DFT results

[r²SCAN+rVV10 with HSE06 band edges] monoclinic La2Si2O7(011) grown on hexagonal WS2(0001): VBO (La2Si2O7 − WS2) = -0.324 eV, CBO (La2Si2O7 − WS2) = 5.12 eV
[r²SCAN+rVV10] film of trigonal IrGe4(10-11) on cubic LaZn(110), coincidence cell 2: work of separation per unit area = 2.41 J/m^2, shortest nearest-neighbour distance across the interface = 2.45 angstrom, contact potential V_c = 1.50 eV
[r2SCAN meta-GGA] MnFe4Ga in P-1, No. 2: max. atomic moment = 3.43 Bohr magnetons, J_s = 2.15 T, absolute DOS spin polarization at E_F = 42 %, E(lowest non-FM order) − E(FM) = 59 meV per magnetic atom
[r²SCAN+rVV10 with HSE06 band edges] tetragonal MgF2(100) grown on cubic perovskite SrMnO3(110): VBO (MgF2 − SrMnO3) = -3.08 eV, CBO (MgF2 − SrMnO3) = 4.60 eV
[r²SCAN+rVV10] film of face-centered cubic Ag(111) on monoclinic ScTaO4(110), coincidence cell 2: shortest nearest-neighbour distance across the interface = 2.38 angstrom, interface dipole potential step ΔV = 0.434 eV
[r²SCAN+rVV10] film of cubic Co2MnSi(110) on NaCl-type KH(100), coincidence cell 2 (remark: this method failed a lab check: work of separation): work of separation per unit area = 0.768 J/m^2
[r²SCAN+rVV10] MgGa2SnN4 in Pmn21, No. 31: atomic volume = 12.5 Å^3/atom
[r²SCAN+rVV10 with HSE06 band edges] α-Ga(111) contact on orthorhombic NaAlF4(010) (remark: this method failed a lab check: a barrier's change between two metals on one substrate): Φ_Bn = 3.58 eV, Φ_Bp = 5.71 eV
[r²SCAN+rVV10 with HSE06 band edges] marcasite-type NiSb2(010) contact on α-BaCu2Se2(001) (remark: this method failed a lab check: a barrier's change between two metals on one substrate): Φ_Bn = 1.14 eV, Φ_Bp = 0.550 eV
[r²SCAN+rVV10] film of orthorhombic ScAlN2(010) [wurtzite (10-10)] on t-ZrO2(001): work of separation per unit area = 2.07 J/m^2, shortest nearest-neighbour distance across the interface = 2.06 angstrom, interface dipole potential step ΔV = -1.94 eV
[r²SCAN with HSE06 band edges] CdS(0001) contacted by V (remark: this method failed a lab check: a barrier's change between two contacts on one III–V crystal; this method failed a lab check: a barrier's change between two nitrides or other such compounds on Si or Ge): Φ_Bn = -0.00794 eV, Φ_Bp = 2.17 eV
[r²SCAN+rVV10] film of hexagonal Mg(0001) on orthorhombic Mo2C(010), coincidence cell 2: work of separation per unit area = 2.93 J/m^2, shortest nearest-neighbour distance across the interface = 2.19 angstrom, contact potential V_c = -0.382 eV
[r²SCAN+rVV10 with HSE06 band edges] body-centered cubic Nb(111) contact on monoclinic Lu2SiO5(11-1) (remark: this method failed a lab check: a barrier's change between two metals on one substrate): Φ_Bn = 2.00 eV, Φ_Bp = 4.52 eV
[r²SCAN+rVV10 with HSE06 band edges] P63/mmc Ho(0001) on Ia-3 Dy2O3(110), fit 2 (remark: this method failed a lab check: a barrier's change between two metals on one substrate; 4f levels left out): Φ_Bn = 0.776 eV, Φ_Bp = 4.72 eV
[r²SCAN+rVV10] Im-3m Na(111) on Pmmn Ag3Sn(100): work of separation per unit area = 1.02 J/m^2, shortest nearest-neighbour distance across the interface = 2.93 angstrom, contact potential V_c = -1.87 eV
[r2SCAN meta-GGA] AlHf4N3 in P63/mmc: E_form = -1.54 eV/atom